Formula, System, Functional, Interlayer binding energy Eb of the two sheets [J m⁻²]
ZrSSe, "sheet, two layers, turned 180°, S over Zr", PBE+D3(BJ), 0.378